Computed values

PET-MAD run on Mn2Si2Th (space group No. 139), (001)-oriented surface finished: transition-state energy for NH3 dissociation (MLIP energies and geometries) = 0.05 eV, adsorption energy of intact NH3 from a machine-learned potential, with geometries optimized by the same potential = -0.79 eV, MLIP energy of adjacent coadsorbed NH3 fragments (MLIP-relaxed structures) = -1.64 eV
HSE06 run on Ga3O6Sc (space group No. 146) finished: computed band-gap energy = 5.2 eV
PET-MAD run on PRu2 (space group No. 62), (210)-oriented surface finished: transition-state energy for H2O dissociation (MLIP energies and geometries) = 0.03 eV, adsorption energy of intact H2O from a machine-learned potential, with geometries optimized by the same potential = -0.68 eV, MLIP energy of adjacent coadsorbed H2O fragments (MLIP-relaxed structures) = -0.18 eV
r²SCAN run on PdSbZr (space group No. 62) finished: computed band-gap energy = 0.0 eV
r²SCAN run on AsNpTe (space group No. 11) finished: magnetic moment per atom = 0.0 μB/atom
r2SCAN+rVV10 run on AcO4Pa (space group No. 166) finished: crystallographic density D_x = 9.54 g/cc, energy relative to competing phases = 76 meV/atom, cohesive energy per atom = 7.60 eV per atom
r²SCAN run on IrNbPt (space group No. 44), (110)-oriented surface finished: γ_surf = 2.1 J m⁻²
r²SCAN run on BaIr2Si2 (space group No. 139) finished: formation energy from the elements = -0.9 eV per atom
PBEsol with the dimer method run on Cd primary knock-on atom in AlP strained by +0.2% finished: activation barrier for pair recombination = 0.314 eV
HSE (33% exact exchange) defect energies in mass action run on 10^19.33 cm⁻³ Zn-doped GaSb from growth at 700 °C and anion share 1 finished: log10 of the hole concentration in cm⁻³ = 19.33, log10(compensating charge concentration [cm^-3]) = 16.86, supersaturation of the dopant = -0.651 eV
PBE-D4 run on CHA-type SiO2 with 12 CF2 bridges finished: static permittivity = 3.33, −ΔE_ads(H2O) = 19.8 kJ/mol, mass per unit volume = 1.93 g/cc
r2SCAN+rVV10 run on Cu2GePbS4 (space group No. 152) finished: magnetic moment per atom = 0.0 μB/atom
r2SCAN+rVV10 run on CsRu2Sb2 (space group No. 139), (001)-oriented surface finished: γ_surf = 0.4 J m⁻²
G0W0 with the Bethe-Salpeter equation (from r2SCAN) run on Br3LiPb (space group No. 161) (remark: estimated for the indirect exciton, with the direct one at 4.64 eV) finished: computed G0W0+BSE optical gap = 4.53 eV
r²SCAN run on Al3Pt2 (space group No. 164) finished: atomic volume = 16 Å³ per atom
r²SCAN run on HfN2S2Tb2 (space group No. 160) finished: atomic volume = 18 Å³ per atom
PBE run on fluorite-type NiSi2, (311)-oriented surface, non-spin-polarized finished: γ_surf = 1.2 J m⁻²
r²SCAN run on cubic perovskite AgF3Mg, (210)-oriented surface finished: γ_surf = 0.8 J m⁻²
r2SCAN+rVV10 run on AsBa2 (space group No. 139) finished: formation energy from the elements = -1.1 eV per atom
r2SCAN+rVV10 run on CuNa2O2Tl (space group No. 139), (112)-oriented surface finished: E_vac − E_CBM with the slab's XC functional = 2.87 eV, E_vac − E_VBM (slab's XC functional) = 3.18 eV
r²SCAN run on ReB2-type WB2 (space group P63/mmc) finished: formation energy from the elements = -0.4 eV per atom
r²SCAN run on BCdF4I (space group No. 5) finished: m_h* along the heaviest direction = 40.07 mₑ, splitting between the top two valence bands at the VBM = 0.66 eV, minimum energy separation to the next conduction band for states near the CBM = 3.16 eV, minimum energy spacing between the highest and second-highest valence bands near the band edge = 0.54 eV
LDA run on Si(111) with mixed H/I/SiH3 termination (1/3 ML each) under −2.5% strain finished: energy of grafting = -0.364 eV per site, ionisation energy = 4.67 eV, χ = 4.48 eV
r2SCAN run on SnS, doped with 10^19.7 cm⁻³ Ag, grown at 500 °C with anion share 1 and 10^−4 bar of hydrogen, annealed at 350 °C (remark: hydrogen from H2 or its compound with the anion, whichever gives it the lower chemical potential; in holes, at the solubility limit) finished: base-10 logarithm of the doping limit per cm³ = 20.09
r2SCAN+rVV10 run on Ge2PtRbSb (space group No. 107), (001)-oriented surface finished: γ_surf = 0.6 J m⁻²
the study of doping limits (r2SCAN+rVV10, against HSE06's band edges) run on CuRbTe (space group No. 194) finished: p-type Fermi-level pinning energy above the valence-band maximum = -1.12 eV, E_C − E_F at the n-type doping limit = 1.10 eV
r2SCAN+rVV10 run on SSeZr (space group No. 12) finished: crystallographic density D_x = 3.74 g/cc, cohesive energy per atom = 5.53 eV per atom
r2SCAN+U run on FeNa3O4 (space group No. 12) finished: crystallographic density D_x = 3.64 g/cc, Fermi-level density of states = 0.26 per eV per atom
an optimally tuned hybrid (PBE-based, with a spin-orbit correction) run on BaSc2Se4 (space group No. 62) finished: computed difference between the minimum direct gap and the fundamental gap with the optimally tuned hybrid functional = 0.00 eV
r²SCAN run on H2LaNa3O2 (space group No. 166) finished: magnetic moment per atom = 0.0 μB/atom
r2SCAN+rVV10 run on FOTl (space group No. 57) finished: magnetic moment per atom = 0.0 μB/atom
r2SCAN+rVV10 run on Ba(OH)2 (space group Pnma), (100) surface finished: ionization potential = 5.1 eV